Simulation summary

[r2SCAN] hexagonal GaLuO3 (P63cm): largest eigenvalue of κ_lat (r2SCAN, phonon BTE, T = 300 K) = 17.10 W/m·K
[at 0 K, r2SCAN+rVV10] orthorhombic Cs2S3 (Cmc21): max. clamped EO coefficient rij = 9.13 pm/V, maximum clamped electro-optic figure of merit n³r = 64.0 pm/V, maximum clamped electro-optic figure of merit n³r/ε (ε along the field) = 9.859 pm/V
[r2SCAN] orthorhombic Tl5HgTe2 (Pbam): mean atomic volume = 32.0 Å^3/atom
[HSE06] monoclinic Cu2SiTe3 (Cc): calculated lowest direct bandgap = 0.95 eV